Q: What does a mean-field microkinetic model on RPBE//rev-vdW-DF2 (worse than guessing on published processes) give for thermal ALD of NiSi on Ni/Si-terminated NiSi(010) (axes b < a < c) from NiCp(NO), then SiH3N(CH3)2 (doses: 10 Pa for 2 s then 100 Pa for 10 s, with 5 s purges) (remark: this model missed its lab check; growth from the precursor alone may be false; the model has no sink for the precursor's carbon, so any that stays limits growth; saturation is unsure, as dense layers rebuild the surface; no growth of NiSi, with solid C favoured; that may be false, as this functional puts deposition too far uphill)?
A: The net areal density of Ni atoms added per cycle at 200 °C is 0.00 atoms/nm², the net areal density of Si atoms added per cycle at 200 °C is 0.00 atoms/nm², the net areal density of Ni atoms added per cycle at 300 °C is 0.00 atoms/nm² and the net areal density of Si atoms added per cycle at 300 °C is 0.00 atoms/nm².

Task: estimate the result of a mean-field microkinetic model on rev-vdW-DF2 (worse than guessing on published processes) for thermal-mode ALD Ni on Ni(111) (precursor: Ni(CO)<sub>4</sub>, co-reactant: HCHO) (doses: 10 Pa for 2 s then 100 Pa for 10 s, with 5 s purges) (remark: this model missed its lab check; may miss an oxide, with no Hubbard U; the model has no sink for the precursor's carbon, so any that stays limits growth; saturation is unsure, as dense layers rebuild the surface; unlimited, CVD-like growth from an endless supply of gas, with solid C favoured; not yet steady).
Answer: net areal density of Ni atoms added per cycle at 300 °C 44000 atoms/nm²